tetragonal Ga4Ni5Nb in P4/mmm by DFT (r2SCAN) -> mean Bader basin volume V_Bader of Nb 14.4 Å3, mean Bader basin volume V_Bader of Ni 12.4 Å3, mean Bader basin volume V_Bader of Ga 11.8 Å3
orthorhombic ScGdS2I2 in Pmm2 by r²SCAN+rVV10 -> largest sphere-integrated spin magnetic moment 6.95 μ_B
CaYO(BO3) in Pnma by DFT (r2SCAN) -> conduction-band effective mass 0.62 mₑ
trigonal UGaRbBr6 in P-31c by r²SCAN+U -> μ_0M 0.063 T